Formula  Space group  Theory  Result
Ni$_{4}$La$_{2}$GeP$_{3}$  P$\bar{4}$m2, tetragonal  r2SCAN meta-GGA  mean Bader basin volume (La) 19.3 Å³; mean Bader basin volume (Ni) 12.5 Å³; mean Bader basin volume (Ge) 15.6 Å³; mean Bader basin volume (P) 17.6 Å³
HgBi2  C2/c  r2SCAN+rVV10  mean Bader basin volume (Hg) 29.0 Å³; mean Bader basin volume (Bi) 32.3 Å³
PtCo  I4$_{1}$/amd, tetragonal  r2SCAN meta-GGA  mean Bader basin volume (Co) 10.1 Å³; mean Bader basin volume (Pt) 16.6 Å³
ZnMo2O7  P21  r2SCAN meta-GGA  mean Bader basin volume (Zn) 10.9 Å³; mean Bader basin volume (Mo) 10.6 Å³; mean Bader basin volume (O) 16.7 Å³
MgAu6Zn2  P-3m1  r2SCAN meta-GGA  mean Bader basin volume (Mg) 5.3 Å³; mean Bader basin volume (Au) 20.2 Å³; mean Bader basin volume (Zn) 11.8 Å³
Al$_{3}$Ni$_{4}$Y$_{2}$  Cmce, orthorhombic  r2SCAN meta-GGA  mean Bader basin volume (Y) 14.9 Å³; mean Bader basin volume (Ni) 20.4 Å³; mean Bader basin volume (Al) 9.9 Å³
NbTiCaSrO$_{6}$  F$\bar{4}$3m, cubic  r2SCAN+U  mean Bader basin volume (Sr) 15.8 Å³; mean Bader basin volume (Ca) 12.9 Å³; mean Bader basin volume (Ti) 6.9 Å³; mean Bader basin volume (Nb) 9.1 Å³; mean Bader basin volume (O) 13.1 Å³
LaAg(CO3)2  C2/c  r2SCAN meta-GGA  mean Bader basin volume (Ag) 22.5 Å³; mean Bader basin volume (La) 18.4 Å³; mean Bader basin volume (C) 3.1 Å³; mean Bader basin volume (O) 15.0 Å³
Co$_{12}$Sc$_{2}$P$_{7}$  P$\bar{6}$, hexagonal  r2SCAN meta-GGA  mean Bader basin volume (Sc) 9.9 Å³; mean Bader basin volume (Co) 10.2 Å³; mean Bader basin volume (P) 13.6 Å³
CuRhTa$_{2}$  P4mm, tetragonal  r2SCAN meta-GGA  mean Bader basin volume (Ta) 15.5 Å³; mean Bader basin volume (Rh) 17.5 Å³; mean Bader basin volume (Cu) 13.1 Å³
YNaRb$_{2}$Cl$_{6}$  P2$_{1}$/c, monoclinic  r2SCAN+rVV10  mean Bader basin volume (Rb) 28.6 Å³; mean Bader basin volume (Na) 8.8 Å³; mean Bader basin volume (Y) 13.7 Å³; mean Bader basin volume (Cl) 34.8 Å³
Pd$_{2}$Si$_{3}$  P6$_{3}$/mmc, hexagonal  r2SCAN meta-GGA  mean Bader basin volume (Pd) 18.2 Å³; mean Bader basin volume (Si) 14.1 Å³
VSrBaS$_{4}$  P2$_{1}$/m, monoclinic  r2SCAN+rVV10  mean Bader basin volume (Ba) 26.9 Å³; mean Bader basin volume (Sr) 18.8 Å³; mean Bader basin volume (V) 10.0 Å³; mean Bader basin volume (S) 31.4 Å³
Hg$_{4}$K$_{3}$F$_{12}$  Im$\bar{3}$, cubic  r2SCAN meta-GGA  mean Bader basin volume (K) 19.7 Å³; mean Bader basin volume (Hg) 17.7 Å³; mean Bader basin volume (F) 15.7 Å³
BiNiSe  P213  r2SCAN meta-GGA  mean Bader basin volume (Bi) 24.1 Å³; mean Bader basin volume (Ni) 13.1 Å³; mean Bader basin volume (Se) 23.0 Å³
Zr$_{4}$N  Cmce, orthorhombic  r2SCAN meta-GGA  mean Bader basin volume (Zr) 21.4 Å³; mean Bader basin volume (N) 12.0 Å³
double perovskite OsBa$_{2}$NaO$_{6}$  -  r2SCAN meta-GGA  mean Bader basin volume (Na) 7.0 Å³; mean Bader basin volume (Ba) 22.7 Å³; mean Bader basin volume (Os) 9.1 Å³; mean Bader basin volume (O) 13.4 Å³
Cu$_{2}$NiY  Cmcm, orthorhombic  r2SCAN meta-GGA  mean Bader basin volume (Y) 14.7 Å³; mean Bader basin volume (Ni) 15.0 Å³; mean Bader basin volume (Cu) 16.1 Å³
ZrFr$_{2}$Te$_{3}$  Cmcm, orthorhombic  r2SCAN+rVV10  mean Bader basin volume (Fr) 47.0 Å³; mean Bader basin volume (Zr) 16.7 Å³; mean Bader basin volume (Te) 54.5 Å³
V$_{3}$Zn$_{2}$MgO$_{8}$  C2/m, monoclinic  r2SCAN+U  mean Bader basin volume (Mg) 4.4 Å³; mean Bader basin volume (Zn) 10.6 Å³; mean Bader basin volume (V) 7.4 Å³; mean Bader basin volume (O) 12.4 Å³
AuAgFr$_{2}$Cl$_{6}$  I4/mmm, tetragonal  r2SCAN+rVV10  mean Bader basin volume (Fr) 40.7 Å³; mean Bader basin volume (Ag) 18.0 Å³; mean Bader basin volume (Au) 18.9 Å³; mean Bader basin volume (Cl) 28.8 Å³
KTlMoCl6  P-31c  r2SCAN+U+rVV10  mean Bader basin volume (K) 21.9 Å³; mean Bader basin volume (Tl) 33.1 Å³; mean Bader basin volume (Mo) 12.4 Å³; mean Bader basin volume (Cl) 33.0 Å³
LiPdCl4  P-1  r2SCAN+rVV10  mean Bader basin volume (Li) 3.5 Å³; mean Bader basin volume (Pd) 13.9 Å³; mean Bader basin volume (Cl) 27.0 Å³
AgTe$_{2}$Se  I4mm, tetragonal  r2SCAN+rVV10  mean Bader basin volume (Ag) 20.3 Å³; mean Bader basin volume (Te) 28.8 Å³; mean Bader basin volume (Se) 24.8 Å³